Within HSE06 hybrid DFT, Hf-site Ti in ferroelectric orthorhombic HfO2 (charge -2, spin 1, about C1 symmetry, nucleus: Hf with 7 O at 2.04 to 2.23 Å, 3.88 Å from the atom with the most spin) (remark: hardly checked against measurements for such a metal; the electron may be partly the host's own; the isotropic part lacks core polarization) is found to have an isotropic hyperfine coupling constant of ¹⁷⁷Hf of 2.03 MHz and a dipolar ¹⁷⁷Hf hyperfine coupling constant T (A∥ = a_iso + 2T) of 0.13 MHz. SiF3N(CH3)2 adsorbed on Co/Si-terminated CoSi2(110) was studied in detailed balance with unit sticking on rev-vdW-DF2 (remark: this method missed its lab check on binding energies), where its log10(k_des/s⁻¹) at 200 °C equals 12.4, its log10(k_des/s⁻¹) at 300 °C equals 13.3 and its log10(k_des/s⁻¹) at 400 °C equals 13.9. Within ωB97M-V//ωB97X-D3(BJ), the gas-phase ion-pair formation e⁻ + MnCp(CO)(NCMe) → MnCp(CO)⁻ + MeCN⁺ + e⁻ (NCMe: acetonitrile) (remark: not checked against measurements; a ground state's spin is unsure; spin-contaminated) is found to have a reaction threshold energy from thermochemistry at 0 K of 11.91 eV. Within rev-vdW-DF2, the reaction MoO2(acac)2(g) + 11/2 O2(g) → Mo(s) + 10 CO(g) + 7 H2O(g) (acac: acetylacetonate) (remark: this method missed its lab check, putting depositions too far uphill) is found to have an electronic energy of reaction of -9.43 eV, a reaction Gibbs energy at 200 °C with all gaseous species at partial pressures of 1 bar of -17.92 eV, a reaction Gibbs energy at 300 °C with all gaseous species at partial pressures of 1 bar of -19.55 eV and a reaction Gibbs energy at 400 °C with all gaseous species at partial pressures of 1 bar of -21.17 eV. La-site Cr in hexagonal La2O3 (charge +1, spin 1, about C3v symmetry, nucleus: La with 7 O at 2.36 to 2.67 Å, 3.98 Å from the atom with the most spin, mean of 6 alike) was studied in HSE06 hybrid DFT, where its Voronoi spin population of the atom equals 0.000 electrons. orthorhombic YCoSi2 [Cmcm, #63] was studied in HSE06 hybrid DFT (remark: not checked against measurements), where its ballistic conductance per unit area across the (111) plane equals 0.680 ×10¹⁵ S/m² and its average Sharvin conductance per unit area over all plane orientations equals 0.583 ×10¹⁵ S/m². Within HSE06 hybrid DFT, P on In's site near the interface of Al2O3 on In-terminated InP(001) (0.4 Å into the InP from interface 1, the upper cation-terminated (001) face of InP against Al2O3, at a site bonded to 3 O + 2 P) (remark: one site in one model; one charge is only metastable; includes a wider rearrangement of the stack; this method missed its lab check) is found to have an ε(+2/+1) − E_VBM, InP of 1.74 eV, an energy from the +2/+1 defect transition level up to the InP CBM of -0.42 eV, a (+2/+1) charge transition level above the a-Al2O3 VBM of 3.46 eV and a (+2/+1) charge transition level below the CBM of amorphous Al2O3 of 1.98 eV. the reaction Ti(cyclo[CCHCHCHCH])Cl3* → TiCl3* + cyclo[CCHCHCHCH]* on Si/Ti-terminated Ti5Si3(0001) was studied in harmonic transition-state theory on RPBE//rev-vdW-DF2 (remark: a bond is so stretched that an adsorbate may be little more than its pieces; the program warned about an electronic state), where its log10(k1/s⁻¹), forward step, T = 200 °C equals 10.0, its log10(k1/s⁻¹), forward step, T = 300 °C equals 10.5 and its log10(k1/s⁻¹), forward step, T = 400 °C equals 10.9. Within HSE06 on r²SCAN geometries, a Ga atom (bonded to 4 O; 3.80 Å from the defect) at an O vacancy holding one H (charge +1; as H on metal; the missing O was bonded to 2 In and 2 Ga; nearest metals Ga at 1.9 Å, In at 2.3 Å, Ga at 2.4 Å, In at 2.5 Å and Ga at 3.4 Å) in a-InGaO (In:Ga = 3:1) (remark: such values missed their lab check; a learned potential made the glass; the structure isn't a minimum in HSE06; includes a lasting rearrangement of the glass) is found to have a ⁷¹Ga quadrupolar coupling constant C_Q of -11.9 MHz. the aqueous cleavage of the Si-O bond of SiF3-OSiH3 (a cluster model of SiO2) by acid hydrolysis with H3O⁺ (1 further explicit water, etchant at 1 mol/L, associative path) was studied in DLPNO-CCSD(T)/CBS//B3LYP-D4 plus ωB97M-V/SMD solvation (remark: this method missed its lab check; the change with temperature is unreliable; with so few waters the barrier may be far off), where its log10 of the reaction rate per bond in 1/s from the Eyring equation at 80 °C with 1 M etchant equals -4.8 and its log10 of the reaction rate per bond in 1/s from the Eyring equation at 160 °C with 1 M etchant equals -3.2. Within r²SCAN+rVV10, an N atom (bonded to 2 H and N) of intact adsorbed N2H4 on α-cristobalite SiO2(101) with 4.9 F per nm² (coverage 0.61 per nm²) is found to have a shortest N-H bond distance of 1.01 angstrom, a largest bond length d(N–H) of 1.02 angstrom, a N–N bond length of 1.44 angstrom and a perpendicular height above the outermost heavy atom of the adsorbate-free substrate of 0.4 angstrom. Within r2SCAN meta-GGA, Sn on Zn's site at the perfect basal screw dislocation in hexagonal ZnO [P6_3mc, #186] (Burgers vector 1/3⟨11-20⟩, line along ⟨11-20⟩, core structure: shuffle set, in the middle of a six-membered ring, one defect per 12.9 Å of line) (remark: not checked against measurements) is found to have an ε(+2/+1) − E_VBM in the bulk of 1.22 eV. Sn on Zr's site in monoclinic ZrO2 [P21/c] (charge -1, spin 1/2, about C1 symmetry, nucleus: O with 3 Zr at 2.12 to 2.21 Å, 2.53 Å from the atom with the most spin) was studied in HSE06 hybrid DFT (remark: this charge is never the stable one), where its isotropic part of the ¹⁷O hyperfine tensor equals -31.8 MHz, its anisotropic ¹⁷O hyperfine coupling constant b (A∥ = a + 2b) equals -5.34 MHz, its eQV_zz/h at the ¹⁷O nucleus equals 0.95 MHz, its η_EFG equals 0.79, its Voronoi spin population of the atom equals 0.045 electrons and its s-orbital spin population in the atom's PAW sphere equals 0.004 electrons. Within rev-vdW-DF2, subsurface F interstitial in W(100) (F: 1.2 at./nm², strongest-binding site ≤ 2.15 Å deep) is found to have a F height above the topmost atoms of the clean surface of -2.48 angstrom, a minimum F–W interatomic distance of 2.06 angstrom and an AIM atomic charge q_F of -0.83 e. A defect pair of O-site N and O-site N in MgO (charge -1, spin 1/2, about D2h symmetry, nucleus: O with 6 Mg at 2.07 to 2.11 Å, 3.02 Å from the atom with the most spin, mean of 4 alike) was studied in PBEsol on HSE06 geometries, where its isotropic part of the ¹⁷O hyperfine tensor equals 1.06 MHz, its anisotropic ¹⁷O hyperfine coupling constant b (A∥ = a + 2b) equals -0.10 MHz, its eQV_zz/h at the ¹⁷O nucleus equals 0.42 MHz and its Voronoi spin population of the atom equals -0.001 electrons. In-site Ir in cubic In2O3 (charge +2, spin 1, on the In site with 6 O at a mean 2.18 Å, about Ci symmetry, nucleus: O with 1 Ir at 1.91 Å and 3 In at 2.27 to 2.40 Å, 1.91 Å from the atom with the most spin, mean of 2 alike) was studied in HSE06 hybrid DFT, where its isotropic part of the ¹⁷O hyperfine tensor equals -9.08 MHz, its anisotropic ¹⁷O hyperfine coupling constant b (A∥ = a + 2b) equals 9.76 MHz, its eQV_zz/h at the ¹⁷O nucleus equals -3.44 MHz, its η_EFG equals 0.34, its Voronoi spin population of the atom equals 0.228 electrons and its s-orbital spin population in the atom's PAW sphere equals 0.004 electrons.